DFT results

* CoAl$_2$O$_4$ (110) [Fd$\bar{3}$m]/CdZnTe$_2$ (100) [P$\bar{4}$m2] [zincblende (110)] interface: r²SCAN+rVV10 with HSE06 band edges VBO (CoAl$_2$O$_4$ − CdZnTe$_2$) -1.79 eV, CBO (CoAl$_2$O$_4$ − CdZnTe$_2$) 1.77 eV
* ScTaO$_4$ (110) [P2/c]/InGaAs$_2$ (100) [P$\bar{4}$m2] [zincblende (110)] interface: r²SCAN+rVV10 with HSE06 band edges VBO (ScTaO$_4$ − InGaAs$_2$) -3.43 eV, CBO (ScTaO$_4$ − InGaAs$_2$) 1.80 eV
* Pd$_3$S (001) [Cmcm] contact on Al$_2$O$_3$ (100) [C2/m]: r²SCAN+rVV10 with HSE06 band edges (remark: this method failed a lab check: a barrier's change between two metals on one substrate) n-type Schottky barrier height 2.95 eV, p-type Schottky barrier height 3.69 eV
* Ag (111) [Fm$\bar{3}$m] on WSe$_2$ (0001) [P6$_3$/mmc]: r²SCAN+rVV10 (remark: this method failed a lab check: work of separation) ideal work of separation (W$_{sep}$) 0.680 J/m^2
* CdSiAs$_2$ (110) [I$\bar{4}$2d]/Nd$_2$S$_3$ (100) [Pnma] interface: r²SCAN+rVV10 with HSE06 band edges (remark: 4f levels left out) VBO (CdSiAs$_2$ − Nd$_2$S$_3$) 1.29 eV, CBO (CdSiAs$_2$ − Nd$_2$S$_3$) 1.31 eV
* LaOCl/GeI$_2$ van der Waals heterostructure: r²SCAN+rVV10 binding energy between the layers 9.79 meV/Å^2, vdW gap width 3.54 Å, interface dipole -0.0139 eV
* V$_3$Ge (100) [Pm$\bar{3}$n] on TiN (100) [Fm$\bar{3}$m]: r²SCAN+rVV10 ideal work of separation (W$_{sep}$) 2.67 J/m^2, minimum atom–atom distance between film and substrate 1.92 Å, work function of V$_3$Ge minus that of TiN 0.770 eV
* SnS$_2$ (0001) [P$\bar{3}$m1]/RbSmO$_2$ (0001) [R$\bar{3}$m] interface: r²SCAN+rVV10 with HSE06 band edges (remark: 4f levels left out) VBO (SnS$_2$ − RbSmO$_2$) -1.40 eV, CBO (SnS$_2$ − RbSmO$_2$) -4.00 eV
* V (100) [Im$\bar{3}$m] on AgScO$_2$ (01$\bar{1}$2) [R$\bar{3}$m]: r²SCAN+rVV10 (remark: this method failed a lab check: work of separation) ideal work of separation (W$_{sep}$) 2.56 J/m^2
* In2Se3-tet/WSi$_2$N$_4$ van der Waals heterostructure: HSE06 with r²SCAN's spin-orbit shift calculated band gap of WSi$_2$N$_4$ 2.73 eV, calculated band gap of In$_2$Se$_3$-tet 1.50 eV
* Sb$_2$Te$_3$/HfSSe van der Waals heterostructure: HSE06 with r²SCAN's spin-orbit shift calculated band gap of HfSSe 1.41 eV, calculated band gap of Sb$_2$Te$_3$ 0.718 eV
* WTeSe/PtTeSe van der Waals heterostructure: r²SCAN+rVV10 binding energy between the layers 16.3 meV/Å^2, vdW gap width 3.44 Å, interface dipole -0.128 eV